Calculated properties

α-cristobalite SiO2(101) with 4.9 single silanols per nm², C atom (in C4H10Al; bonded to 3 H and C; 2.7 Å above the adsorbate-free surface's top heavy atom) of the adsorbed product of the step O-H* + AlEt3 → O-AlEt2* + C2H6, coverage 0.61 per nm²; PBEsol ΔSCF on r2SCAN+rVV10 geometries (remark: not checked against measurements; the product may have lower forms); C 1s BE shift from gas-phase Et3Al (reference atom: C bonded to 3 H and C) -0.44 eV